First-principles data

According to SevenNet-l3i5 (machine-learned potential), AgInSTe (No. 160) (remark: without LO-TO splitting) has a highest phonon wavenumber at q = 0 (without LO–TO splitting) of 194 cm-1.

At the PBE+D3(BJ) level, ordered In0.5Ga0.5Se (No. 160) (remark: without LO-TO splitting) shows a highest phonon wavenumber at q = 0 (without LO–TO splitting) of 263 cm-1.

According to DFT (LDA), CaZrO3 (No. 156) (remark: without LO-TO splitting) has a highest phonon wavenumber at q = 0 (without LO–TO splitting) of 630 cm-1.

At the SevenNet-l3i5 (machine-learned potential) level, SrMgScCd (P4mm) (remark: without LO-TO splitting) shows a highest phonon wavenumber at q = 0 (without LO–TO splitting) of 177 cm-1.